Calculations on a Hf substitutional on Zr (HfZr) in ferroelectric orthorhombic ZrO2 with DD-RSH-CAM (remark: spin-orbit coupling matters here, and is left out; less sure for a partly filled d or f shell; the carriers may be the host's own; a charge may not be stable) yield a transition level above valence band (+2/0) of 1.42 eV and a transition level below conduction band (+2/0) of 5.05 eV.
Calculations on a Hf substitutional on Ge (HfGe) in hexagonal GeO2 (in its lowest form at each charge) with HSEsol (remark: not checked against measurements) yield a transition level above valence band (+1/0) of 0.15 eV, a pressure coefficient of the transition level's height above the valence band (+1/0) of 37 meV/GPa and a pressure coefficient of the transition level's depth below the conduction band (+1/0) of 8 meV/GPa.
Calculations on a Na substitutional on Al (NaAl) in sapphire (Al2O3) (in its lowest form at each charge) with HSE (remark: not checked against measurements) yield a transition level above valence band (0/-1) of 1.18 eV, a pressure coefficient of the transition level's height above the valence band (0/-1) of -1 meV/GPa and a pressure coefficient of the transition level's depth below the conduction band (0/-1) of 53 meV/GPa.
Calculations on an interstitial N atom (N_i) in 4H-SiC (net spin 1 μB at charge 0 and 0 μB at charge -1, in a metastable form at charge 0) with DD-r2SCAN yield a transition level above valence band (0/-1) of 2.04 eV and a transition level below conduction band (0/-1) of 1.46 eV.